Simulation summary

crystal, space group, case, functional, remark, result
Ni5Ta, P-62m, -4.5% uniaxial strain parallel to [0001], optB86b-vdW, "doubtful: the average over energy may be far from the value at the Fermi level itself, and can even change the other way", density of states within about 0.2 eV of the Fermi energy 0.737 states/eV per atom
RuAl, I41/amd, -, r2SCAN, -, "density of states within about 0.2 eV of the Fermi energy 0.849 states/eV per atom; mean Fermi velocity ⟨vF⟩ 3.419 10⁵ m/s; direction-averaged Drude plasma frequency 4.941 eV; ħω_p,ab 5.317 eV; Drude plasma energy ħω_p along the c axis 4.087 eV; mean ρ0 × λ over crystal directions 9.027 10⁻¹⁶ Ω m²"
Cu3Te2, R32, -, revTPSS, -, density of states within about 0.2 eV of the Fermi energy 0.662 states/eV per atom
Ag7Ir, Fm-3m, "under biaxial strain of +3% in the (001) plane, other dimensions fixed", r2SCAN, -, density of states within about 0.2 eV of the Fermi energy 0.362 states/eV per atom; energy difference ΔE with respect to the unstrained lattice 22.33 meV per atom; average in-plane stress (σxx + σyy)/2 (tensile > 0) 6.577 GPa
delta-Al3Ni2, P-3m1, -3% uniaxial strain along [11-20], HISS, -, density of states within about 0.2 eV of the Fermi energy 0.191 states/eV per atom; energy difference ΔE with respect to the unstrained lattice 8.835 meV per atom; uniaxial stress σ (positive in tension) -7.251 GPa
AlGaZn2Ca, Imm2, keeping the LaZn2GaAl lattice, MS2, -, density of states within about 0.2 eV of the Fermi energy 0.322 states/eV per atom
HfNiCuIn, F-43m, -3% biaxial strain in the (001) plane, r2SCAN, -, density of states within about 0.2 eV of the Fermi energy 0.400 states/eV per atom; mean Fermi velocity ⟨vF⟩ 4.286 10⁵ m/s; energy difference ΔE with respect to the unstrained lattice 13.16 meV per atom; average in-plane stress (σxx + σyy)/2 (tensile > 0) -4.764 GPa
IrRuMo4W2, Pmmm, -, PBEsol, -, density of states within about 0.2 eV of the Fermi energy 1.090 states/eV per atom; arithmetic mean of the Voigt and Reuss shear moduli 123.9 GPa; polycrystalline Young's modulus (Hill) 328.1 GPa; Poisson's ratio (Voigt–Reuss–Hill average) 0.324; aggregate compressional wave velocity VP 5.757 km/s; shear sound speed (polycrystalline) 2.940 km/s